DFT results

Compound & Symmetry & Functional & Remark & B$_{0}$ [GPa] & lab value \\
\hline
TiNb$_{2}$Ni$_{2}$Ru & #139 & PET-OMat-S (machine-learned potential) & - & 186 & - \\
NaAlBiH & #186 & PBEsol & - & 25 & - \\
Cs$_{2}$KInI$_{4}$ & #10 & PET-OMat-S+D3(BJ) (machine-learned potential) & - & 11 & - \\
InCu$_{2}$Ga$_{3}$O$_{6}$ & #12 & MACE-MPA-0 (machine-learned potential) & - & 126 & - \\
Rh2Ni3 & Immm & SevenNet-l3i5 (machine-learned potential) & - & 228 & - \\
WNi$_{2}$ & #71 & HSE06 & - & 279 & - \\
LaRh$_{2}$SiAs & #107 & PET-OMAD-S (machine-learned potential) & - & 134 & - \\
La$_{3}$YSe$_{4}$ & #221 & PET-OMAD-S (machine-learned potential) & - & 64 & - \\
GaAl$_{2}$Ge & #160 & PET-OMat-S (machine-learned potential) & - & 58 & - \\
NaSbOCl$_{4}$ & #12 & HSE06+D3(BJ) & - & 30 & - \\
CaPb$_{4}$Se$_{2}$S$_{3}$ & #12 & PBEsol & - & 57 & - \\
Mg$_{2}$Hg$_{5}$Se$_{2}$Te$_{5}$ & #160 & SevenNet-0 (machine-learned potential) & - & 36 & - \\
ZrVB$_{4}$ & #71 & PBEsol & - & 263 & - \\
Ba$_{3}$As$_{2}$Sb & #189 & PBEsol & - & 35 & - \\
CaNiZnSi$_{2}$ & #119 & HSE12s & - & 96 & - \\
ordered W$_{0.25}$Mo$_{0.75}$C & #25 & PBEsol & - & 382 & - \\
Ti$_{4}$Ag & #139 & PBEsol & - & 118 & - \\
CuIn2AsTe2 & I-4m2 & vdW-DF2 & - & 34 & - \\
Ba3Ca2SnS6 & C2 & PBEsol & - & 48 & - \\
HfRu$_{2}$Cd & #123 & PET-OMat-S (machine-learned potential) & - & 175 & - \\
HfTiWSi$_{6}$ & #3 & PET-OMAD-S (machine-learned potential) & - & 161 & - \\
MnRu2As & Fm-3m & HSE06 & - & 227 & - \\
FeAgO$_{4}$ & #82 & r2SCAN & - & 26 & - \\
MgCd2Zn2O5 & Imm2 & PBEsol & - & 122 & - \\
PbBi$_{2}$ZrO$_{6}$ & #146 & MACE-MPA-0 (machine-learned potential) & - & 54 & - \\
CuInTe2 & I-42d & PBEsol & - & 51 & bulk modulus 45.4 GPa (chalcopyrite) \\
GaAl$_{3}$Sb$_{3}$As & #6 & LDA & - & 60 & - \\
CoPtSi$_{4}$ & #123 & BEEF-vdW & - & 157 & - \\
Hg2GeSiAs4 & I-42m & PET-MAD-S 1.6 (machine-learned potential) & - & 65 & - \\
Al$_{3}$SnCu$_{2}$ & #42 & PBEsol & - & 101 & - \\
K$_{2}$LiSb & #216 & PBEsol & doubtful: the cell is unstable against strain in DFT & 20 & - \\
CuZnBi & #216 & HSE06 & - & 69 & - \\